{"formula": "germanium (100) surface, initially bare with p(2×2) buckled dimers, after adsorption of 3.1 × 10¹⁴ HCl molecules/cm²", "case": "1.28 nm² cell", "xc": "r²SCAN+rVV10", "mean Bader charge before modification of surface Ge bonded to 1 Cl of the added atoms [e]": 0.10, "avg. Bader partial charge, surface Ge carrying 1 added Cl, after modification [e]": 0.48, "avg. Ge-Ge back bond length, surface before modification, intact bonds, surface Ge with 1 added Cl [Å]": 2.529, "average length of the unbroken Ge–Ge back bonds after surface modification, for surface Ge atoms with 1 added Cl attached [Å]": 2.469}
{"formula": "Cl-substituted m-ZrO2(-111), initially bare, with 6.8 O per nm² removed and 2 Cl added for each", "case": "1.33 nm² cell", "xc": "r²SCAN+rVV10", "remark": "a rebuilt layer, which a real surface needn't reach", "mean Bader charge before modification of surface Zr bonded to 2 Cl of the added atoms [e]": 2.65, "avg. Bader partial charge, surface Zr carrying 2 added Cl, after modification [e]": 2.61, "initial mean bond distance to back-bonded O neighbors, intact bonds, for surface Zr that takes up 2 added Cl [Å]": 2.180, "mean Zr–O back-bond length after modification, intact back bonds of surface Zr bonded to 2 added Cl [Å]": 2.123}
{"formula": "initially bare AlN(10-10), after adsorbing 4.3 F per nm²", "case": "0.93 nm² cell", "xc": "r²SCAN+rVV10", "remark": "a rebuilt layer, which a real surface needn't reach", "mean Bader charge before modification of surface Al bonded to 1 F of the added atoms [e]": 2.48, "avg. Bader partial charge, surface Al carrying 1 added F, after modification [e]": 2.53, "initial mean bond distance to back-bonded N neighbors, intact bonds, for surface Al that takes up 1 added F [Å]": 1.873, "mean Al–N back-bond length after modification, intact back bonds of surface Al bonded to 1 added F [Å]": 1.872}
{"formula": "W(110) surface carrying 21.2 adsorbed oxygen atoms per nm², with no termination before adsorption", "case": "0.85 nm² cell", "xc": "r²SCAN+rVV10", "remark": "a rebuilt layer, which a real surface needn't reach; this coverage is unstable against its neighbours, or a lower structure was missed", "mean Bader charge of lifted surface W bonded to 4 O from the added atoms, before modification [e]": -0.07, "mean Bader charge after the modification, lifted surface W bonded to 4 O of the added atoms [e]": 2.92, "mean W–W back-bond length before modification (intact bonds, lifted surface W bonded to 4 added O) [Å]": 2.738, "mean W–W back-bond length after modification (intact bonds, lifted surface W bound to 4 added O) [Å]": 3.278}
{"formula": "F-substituted a-HfO2 (initially bare, 7.5 O nm⁻² replaced, 2 F for each)", "case": "1.20 nm² cell", "xc": "r²SCAN+rVV10", "remark": "a rebuilt layer, which a real surface needn't reach; one patch of a glass that a learned potential made; the slab may be too thin", "mean Bader charge before modification of surface Hf bonded to 1 F of the added atoms [e]": 2.70, "avg. Bader partial charge, surface Hf carrying 1 added F, after modification [e]": 2.72, "initial mean bond distance to back-bonded O neighbors, intact bonds, for surface Hf that takes up 1 added F [Å]": 2.145, "mean Hf–O back-bond length after modification, intact back bonds of surface Hf bonded to 1 added F [Å]": 2.118}
{"formula": "initially bare Cu(110), after adsorbing 8.4 Br per nm²", "case": "0.72 nm² cell", "xc": "r²SCAN+rVV10", "mean Bader charge before modification of surface Cu bonded to 1 Br of the added atoms [e]": 0.00, "avg. Bader partial charge, surface Cu carrying 1 added Br, after modification [e]": 0.26, "avg. Cu-Cu back bond length, surface before modification, intact bonds, surface Cu with 1 added Br [Å]": 2.474, "average length of the unbroken Cu–Cu back bonds after surface modification, for surface Cu atoms with 1 added Br attached [Å]": 2.530}
{"formula": "F-covered GaN(10-10) at a coverage of 18.3 F atoms/nm², starting from the clean surface", "case": "0.99 nm² cell", "xc": "r²SCAN+rVV10", "remark": "a rebuilt layer, which a real surface needn't reach", "mean Bader charge before modification of surface Ga bonded to 1 F of the added atoms [e]": 1.65, "avg. Bader partial charge, surface Ga carrying 1 added F, after modification [e]": 1.76, "initial mean bond distance to back-bonded N neighbors, intact bonds, for surface Ga that takes up 1 added F [Å]": 1.931, "mean Ga–N back-bond length after modification, intact back bonds of surface Ga bonded to 1 added F [Å]": 1.909}
{"formula": "rearranged model of amorphous InGaZnO4 with OH termination in which chlorine replaces 3.4 OH groups per square nanometer", "case": "1.16 nm² cell", "xc": "r²SCAN+rVV10", "remark": "a rebuilt layer, which a real surface needn't reach; one patch of a glass that a learned potential made", "mean Bader charge before modification of surface In bonded to 1 Cl of the added atoms [e]": 1.98, "avg. Bader partial charge, surface In carrying 1 added Cl, after modification [e]": 1.93, "initial mean bond distance to back-bonded O neighbors, intact bonds, for surface In that takes up 1 added Cl [Å]": 2.201, "mean In–O back-bond length after modification, intact back bonds of surface In bonded to 1 added Cl [Å]": 2.135}
{"formula": "rearranged form of bare β-Si3N4(0001), after replacing 2 N by 3 O at 2.7 places per nm²", "case": "1.50 nm² cell", "xc": "r²SCAN+rVV10", "remark": "a rebuilt layer, which a real surface needn't reach", "mean Bader charge before modification of surface Si bonded to 1 O of the added atoms [e]": 3.17, "avg. Bader partial charge, surface Si carrying 1 added O, after modification [e]": 3.21, "initial mean bond distance to back-bonded N neighbors, intact bonds, for surface Si that takes up 1 added O [Å]": 1.749, "mean Si–N back-bond length after modification, intact back bonds of surface Si bonded to 1 added O [Å]": 1.731}
{"formula": "previously bare (111) facet of bixbyite-phase In2O3 on which O atoms at an areal density of 5.1 nm⁻² have each been replaced with 2 F", "case": "1.78 nm² cell", "xc": "r²SCAN+rVV10", "remark": "a rebuilt layer, which a real surface needn't reach", "mean Bader charge before modification of surface In bonded to 1 F of the added atoms [e]": 1.93, "avg. Bader partial charge, surface In carrying 1 added F, after modification [e]": 1.97, "initial mean bond distance to back-bonded O neighbors, intact bonds, for surface In that takes up 1 added F [Å]": 2.200, "mean In–O back-bond length after modification, intact back bonds of surface In bonded to 1 added F [Å]": 2.165}
{"formula": "initially bare Al(110), after adsorbing 4.4 F per nm²", "case": "0.90 nm² cell", "xc": "r²SCAN+rVV10", "remark": "a rebuilt layer, which a real surface needn't reach", "mean Bader charge before modification of surface Al bonded to 1 F of the added atoms [e]": -0.07, "avg. Bader partial charge, surface Al carrying 1 added F, after modification [e]": 0.40, "avg. Al-Al back bond length, surface before modification, intact bonds, surface Al with 1 added F [Å]": 2.789, "average length of the unbroken Al–Al back bonds after surface modification, for surface Al atoms with 1 added F attached [Å]": 2.811}
{"formula": "initially bare TiN(100) with 11.2 N per 100 Å² replaced by O", "case": "0.71 nm² cell", "xc": "r²SCAN+rVV10", "remark": "the slab may be too thin", "mean Bader charge before modification of surface Ti bonded to 1 O of the added atoms [e]": 1.79, "avg. Bader partial charge, surface Ti carrying 1 added O, after modification [e]": 1.71, "initial mean bond distance to back-bonded N neighbors, intact bonds, for surface Ti that takes up 1 added O [Å]": 2.111, "mean Ti–N back-bond length after modification, intact back bonds of surface Ti bonded to 1 added O [Å]": 2.106}
{"formula": "originally bare (0001) face of alpha-Al2O3 with 0.7 oxygen atoms removed per square nanometer and 2 F put in place of each", "case": "1.37 nm² cell", "xc": "r²SCAN+rVV10", "mean Bader charge before modification of surface Al bonded to 1 F of the added atoms [e]": 2.60, "avg. Bader partial charge, surface Al carrying 1 added F, after modification [e]": 2.60, "initial mean bond distance to back-bonded O neighbors, intact bonds, for surface Al that takes up 1 added F [Å]": 1.902, "mean Al–O back-bond length after modification, intact back bonds of surface Al bonded to 1 added F [Å]": 1.866}
{"formula": "Ni(100) surface carrying 12.5 adsorbed sulfur atoms per nm², with no termination before adsorption", "case": "0.96 nm² cell", "xc": "r²SCAN+rVV10", "remark": "a rebuilt layer, which a real surface needn't reach; this coverage is unstable against its neighbours, or a lower structure was missed", "mean Bader charge of lifted surface Ni bonded to 4 S from the added atoms, before modification [e]": -0.01, "mean Bader charge after the modification, lifted surface Ni bonded to 4 S of the added atoms [e]": 0.53, "mean Ni–Ni back-bond length before modification (intact bonds, lifted surface Ni bonded to 4 added S) [Å]": 2.450, "mean Ni–Ni back-bond length after modification (intact bonds, lifted surface Ni bound to 4 added S) [Å]": 2.710}
{"formula": "N-covered RuAl(110) at a coverage of 12.0 N atoms/nm², starting from the clean surface", "case": "1.00 nm² cell", "xc": "r²SCAN+rVV10", "remark": "a rebuilt layer, which a real surface needn't reach; r2SCAN+rVV10's magnetism here may be an artefact", "mean Bader charge before modification of surface Ru bonded to 1 N of the added atoms [e]": -1.94, "avg. Bader partial charge, surface Ru carrying 1 added N, after modification [e]": -0.80, "initial mean bond distance to back-bonded Al neighbors, intact bonds, for surface Ru that takes up 1 added N [Å]": 2.574, "mean Ru–Al back-bond length after modification, intact back bonds of surface Ru bonded to 1 added N [Å]": 2.673}
{"formula": "Pt(111) surface carrying 3.7 adsorbed iodine atoms per nm², with no termination before adsorption", "case": "0.80 nm² cell", "xc": "r²SCAN+rVV10", "remark": "r2SCAN+rVV10's magnetism here may be an artefact", "mean Bader charge before modification of surface Pt bonded to 1 I of the added atoms [e]": -0.05, "avg. Bader partial charge, surface Pt carrying 1 added I, after modification [e]": -0.03, "avg. Pt-Pt back bond length, surface before modification, intact bonds, surface Pt with 1 added I [Å]": 2.782, "average length of the unbroken Pt–Pt back bonds after surface modification, for surface Pt atoms with 1 added I attached [Å]": 2.786}